Computed values

| formula | case | functional | remark | change in formation energy at a hydrostatic volume change of -1.5% [meV] | change in formation energy at a hydrostatic volume change of +1.5% [meV] | change in formation energy at -2% biaxial strain in the (001) plane [meV] | change in formation energy at +2% biaxial strain in the (001) plane [meV] | change in formation energy at -1% strain under uniaxial stress along [100] [meV] | change in formation energy at +1% strain under uniaxial stress along [100] [meV] |
|---|---|---|---|---|---|---|---|---|---|
| cubic zirconium mononitride | Re substitutional on Zr | DFT-PBEsol | not checked against measurements | -121 | 117 | -280 | 240 | -56 | 51 |